First-principles data

compound; space group; case; theory; remark; result
Sn6GeSi3; R3m; -; TPSS; doubtful; density of states within about 0.4 eV of the Fermi energy 0.141 states/eV per atom
Mg3Y3IrCuZn; No. 143; neutral Mg(Y), 27-site supercell; MS-B86bl; -; density of states within about 0.4 eV of the Fermi energy 0.708 states/eV per atom
CoNi6Cu; No. 123; -; r2SCAN; -; "density of states within about 0.4 eV of the Fermi energy 0.997 states/eV per atom; spin polarization near the Fermi level -70.57 %; maximum atom-resolved spin moment 2.077 μ_B"
TaRh5Ga4; No. 123; neutral Ta(Ga) (site 1 of 2), 40-site supercell; r2SCAN; -; density of states within about 0.4 eV of the Fermi energy 0.381 states/eV per atom